r²SCAN+rVV10 run on monoclinic (P21/c) Hf0.5Zr0.5O2 with La on 6.25% of the cation sites and compensating vacancies on 1.56% of the O sites, clamped to the polar phase's (001) plane at +1% biaxial strain, in its own lowest orientation, one quasi-random Hf15Zr15La2O63 cell finished: effective coordination number of La = 6.2, mean bond length of La = 2.370 Å, effective coordination number of Hf = 6.7, mean bond length of Hf = 2.136 Å, effective coordination number of Zr = 6.6, mean bond length of Zr = 2.148 Å